Calculated properties

We ran PBE+D3(BJ) on tetragonal AgBr2F2Sb (P4mm, no. 99) (+1% (001) biaxial strain) and found that its volume is 21 Å³ per atom.